[HSE06 ΔSCF on r²SCAN+rVV10 geometries] α-cristobalite SiO2(101) with 4.9 single silanols per nm², C atom (in C2H5Zn; bonded to 2 H, C and Zn) of the adsorbed product of the step O-SiMe3* + ZnEt2 → O-ZnEt* + SiMe3Et (earlier: SiMe3(NMe2) binds at O-H and loses NMe2 as HNMe2), coverage 0.61 per nm² (remark: not checked against measurements; the product may have lower forms): core-level C 1s binding-energy shift (relative to C bonded to 2 H, C and Zn in gaseous ZnEt2) = 0.23 eV
[r²SCAN ΔSCF on r²SCAN+rVV10 geometries] Ru(0001) surface with a 1/4 ML p(2×2) oxygen adlayer in hcp hollow sites, C atom (bonded to 3 H and C; one of 4 alike) of intact adsorbed SiH3(NiPr2), at a coverage of 0.99/nm² (remark: not checked against measurements; at best metastable, as a reacted form is lower; the hole is probably overscreened in this small cell): vacuum-referenced C 1s binding-energy shift (work function of the adsorbate-free surface added) vs. gas-phase SiH3(NiPr2) (C bonded to 3 H and C) = -0.77 eV, final-state relaxation component of the C 1s chemical shift referenced to C bonded to 3 H and C in the free SiH3(NiPr2) molecule after adding the work function of the surface without the adsorbate = -1.58 eV
[r²SCAN ΔSCF on r²SCAN+rVV10 geometries] Mo(110)-(2×1) with 0.5 ML of O in threefold hollow sites, C atom (bonded to 2 H, C and Al; C-C 1.53 Å, C-Al 1.97 Å) of intact adsorbed AlEt3, at a coverage of 0.89/nm² (remark: not checked against measurements; at best metastable, as a reacted form is lower): core-level C 1s binding-energy shift (relative to C bonded to 2 H, C and Al in gaseous AlEt3, after adding the adsorbate-free surface's work function) = -1.10 eV, initial-state part of the C 1s shift (relative to C bonded to 2 H, C and Al in gaseous AlEt3, after adding the adsorbate-free surface's work function) = 0.50 eV, final-state (screening) part of the C 1s shift (relative to C bonded to 2 H, C and Al in gaseous AlEt3, after adding the adsorbate-free surface's work function) = -1.60 eV